LuTiNO2 (I212121, orthorhombic)
functional: GGA-PBEsol
computed electronic band gap: 1.33 eV

Fe2Co2Al (R-3m, rhombohedral)
functional: HSE
K0: 147 GPa

SrGeBr (R-3m, rhombohedral)
functional: PET-MAD-S 1.6 (machine-learned potential)
V/N: 30.9 Å3/atom

K2MnCl4Br2 (I4/mmm)
functional: GGA-PBEsol
computed electronic band gap: 0.71 eV

Ba3PtO4 (I4/mmm), +0.5% biaxial strain in the (001) plane
functional: r2SCAN+SOC
V/N: 18.4 Å3/atom

InGa5As6 (P31m, trigonal), -3% [11-20] uniaxial strain
functional: GGA-PBEsol
lowest optical phonon frequency at Γ (imaginary shown as negative): 48.47 cm-1

RbGaH4 (F-43m, cubic)
functional: HISS
V/N: 18.0 Å3/atom

Sr2CuO4 (I4/mmm, tetragonal), pressure: 4 GPa
functional: HSE
computed electronic band gap: 0.00 eV

Ba4Cd2Bi3As (Cm)
functional: r²SCAN
remark: doubtful: the gap is so narrow that the bands may be inverted
direction-averaged hole mass mh (harmonic mean): 0.198 m₀

TiTaAgAl (Pmmm, orthorhombic)
functional: HISS
V/N: 16.6 Å3/atom

Rb4Na2AsP (P-6m2)
functional: PBEsol+D3(BJ)
remark: doubtful: the gap is so narrow that the bands may be inverted
direction-averaged hole mass mh (harmonic mean): 0.826 m₀

Ba2HfTiRh2P4 (C222)
functional: r2SCAN+SOC
formation energy per atom: -1.22 eV atom⁻¹

Cd4S2TeSe (I-4m2, tetragonal)
functional: HSE
V/N: 23.0 Å3/atom

B20 PtAl, +2.4% [111] uniaxial strain
functional: GGA-PBEsol
V/N: 14.5 Å3/atom

ScAu (P4/nmm, tetragonal)
functional: r2SCAN-L
D(E) averaged from about 0.4 eV below to about 0.4 eV above EF: 0.950 states/eV per atom

HfIr (P4/mmm, tetragonal)
functional: PET-MAD-S 1.6 (machine-learned potential)
remark: without LO-TO splitting
ω_max(Γ): 137 cm-1